Computed values

According to r²SCAN, a (111̄) slab of TmTaO₄ (thulium tantalate) (space group P2/c, monoclinic) (O termination above 2 O) has an E_surf of 1.03 J m-2.
At the r²SCAN+rVV10 level, a (112) slab of LaCuTeSe (space group P2₁/c, monoclinic) (La₂CuTeSe termination above Se) shows an E_surf of 0.76 J m-2.
According to r²SCAN, a (0001) slab of YPtAs (space group P6₃/mmc, hexagonal) (half a plane of Y termination above As) has an E_surf of 1.42 J m-2.
According to r²SCAN, a (101̄0) slab of YZnAl (space group P6₃/mmc, hexagonal) (ZnAl termination above 2 Y) has an E_surf of 1.70 J m-2.
According to r²SCAN, a (011) slab of K₂LiAlP₂ (space group Ibam, orthorhombic) (P termination above K) has an E_surf of 0.60 J m-2.
According to r²SCAN+rVV10, a (010) slab of TlBi₂Cl₇ (space group P1̄, triclinic) (Cl termination above Cl and Cl) has an E_surf of 0.21 J m-2.
According to r²SCAN+rVV10, the (001) surface of CsGaCl4 (space group Pnma) (ending in Cl over Cl and CsCl2) has an E_surf of 0.14 J m-2.
At the r²SCAN level, a (100) slab of orthorhombic beryllium silicon nitride (BeSiN₂ termination above BeSiN₂) shows an E_surf of 2.62 J m-2.
At the r²SCAN level, the (001) surface of Y2B5 (space group P21/c) (ending in half a plane of Y over B, Y, B, B, 2 B, 2 B, B, B, Y, B and 2 Y) shows an E_surf of 2.22 J m-2.
At the r²SCAN level, a (001) slab of Li₄NpO₅ (space group I4/m, tetragonal) (Li₄NpO₅ termination above Li₄NpO₅) shows an E_surf of 0.65 J m-2.
According to r²SCAN+rVV10, the (010) surface of YPSe3S (space group P-1) (ending in Se over Se and PSe) has an E_surf of 0.26 J m-2.
According to r²SCAN, the (101) surface of Ba3GaO5 (space group I4/mcm) (ending in half a plane of O over Ba) has an E_surf of 0.65 J m-2.